Simulation summary

compound  space group  functional  crystallographic density Dx [g/cm³]  energy above the convex hull of competing phases [meV atom⁻¹]  cohesive energy of the solid [eV/atom]
LuRhF₆  R-3, #148  DFT-r2SCAN  5.70  56  4.93